Crystal; Symmetry; Case; Theory; Remark; Result
ordered ZnSe0.2S0.8; I-4m2, no. 119; (001) facet, half a layer of Zn termination above S, Zn and Se, from the bulk band edges; DFT (r2SCAN); -; electron affinity 3.31 eV
V0.25Al1.75O3; R-3c, no. 167; randomly mixed alloy; r2SCAN+U; -; atomic volume 8.7 Å^3/atom
h-BN; -; Al dopant on a B site; hybrid DFT (HSE06); some electrons of Al_B(-2) may be the host's own; "E(0/2-) - E_VBM 5.18 eV; E_CBM - E(0/2-) 0.38 eV"
Ba2LaSbO6; R-3; (01-12) surface, ending in 2 O over LaSb, from the bulk band edges; hybrid DFT (HSE06); -; IP 5.90 eV
CdInSbTe; R3m, no. 160; self-trapped hole polaron; r2SCAN+rVV10; no self-trapped carrier was found; self-trapping energy 0.00 eV
MgSe2O5; Pbcn, no. 60; F dopant on an O site, Wyckoff 8d, x = 0.19, y = 0.21, z = 0.16; DD-RSH-CAM; -; "E(1+/0) - E_VBM 2.99 eV; E_CBM - E(1+/0) 2.83 eV; E(0/1-) - E_VBM 3.69 eV; E_CBM - E(0/1-) 2.14 eV"
Mn2CrS6; C2/m, no. 12; -; r2SCAN+rVV10; -; "exfoliation energy 20.5 meV Å⁻²; layer exfoliation energy (ΔE_exf) 66 meV/atom; exfoliation energy relative to a lower-energy bulk stacking 23.1 meV Å⁻²; monolayer density of states at the Fermi level 0.26 per eV per atom; monolayer WF 6.34 eV"
CaAgSbTe3; P2_1/m, no. 11; F dopant on a Te site, atomic position 2e: 0.58, 0.25, 0.34; r2SCAN+rVV10 with HSE06 band edges; -; "zero-phonon line energy E_ZPL for capture of a hole by the defect with charge 0 0.77 eV; lattice reorganization energy λ (h⁺ capture, initial q = 0) 0.52 eV; avg. phonon energy (h⁺ capture at q = 0) 9 meV; lower bound on the electron–phonon coupling strength (Huang–Rhys S) for hole capture at defect charge 0 60.7; classical hole capture barrier (q = 0) 0.03 eV"